Cu3Al4 [C2/m, monoclinic], Cd substitutional on Al (next to 5 Al and 7 Cu), 1 out of 20 by GGA-PBE -> substitution energy 0.7 eV